Simulation summary

| Crystal | Case | Method | Remark | C_Q(⁶⁷Zn) [MHz] |
|---|---|---|---|---|
| amorphous-phase InGaZnO4 | Zn atom (bonded to 4 O at 1.92 to 2.15 Å), non-defective cell, melt-quench realization 1 | HSE06 on r²SCAN geometries | such values missed their lab check; a learned potential made the glass; the sign means little, as η is near 1 | 26.9 |